crystal, space group, system, functional, mean F–Si distance (defect F to 3 Si neighbours) [Å], total spin magnetic moment [μ_B]
4H-SiC, P63mc, "S on C's site next to interstitial F, 4H polytype, charge 0, Cs symmetry", r²SCAN, 1.920, 1